Simulation summary

| Crystal | Case | Method | Remark | Result |
|---|---|---|---|---|
| Ti_ad on free-standing monolayer PdS2 (pentagonal) | - | rev-vdW-DF2 | such values missed their lab check | donor level (+/0) above E_v -0.91 eV; donor level (+/0) below E_c 2.21 eV; ε(+1/0) vs. vacuum -6.69 eV; acceptor level (0/-) above E_v 1.15 eV; acceptor level (0/-) below E_c 0.15 eV; ε(0/-1) vs. vacuum -4.63 eV |
| alpha-silicon nitride | zirconium-for-silicon substitution, at the 6c position, 4 × N at ⟨d⟩ = 1.74 Å | DD-RSH-CAM | less sure for a partly filled d or f shell | acceptor level (0/-) above E_v 5.62 eV; acceptor level (0/-) below E_c 1.63 eV |
| corundum (aluminium oxide) | aluminum self-interstitial, most stable configuration of each charge state | r2SCAN | not checked against measurements | transition level (3+/+) above E_v 5.81 eV; pressure coefficient of the (+3/+1) charge transition level with respect to the valence band edge 26 meV/GPa; pressure coefficient of E_C − ε(+3/+1) 24 meV/GPa |
| baddeleyite (zirconium oxide) | tungsten-for-zirconium substitution, most stable configuration of each charge state | DD-r²SCAN | not checked against measurements | donor level (+/0) above E_v 3.81 eV; pressure coefficient of the (+1/0) charge transition level with respect to the valence band edge 15 meV/GPa; pressure coefficient of E_C − ε(+1/0) -13 meV/GPa |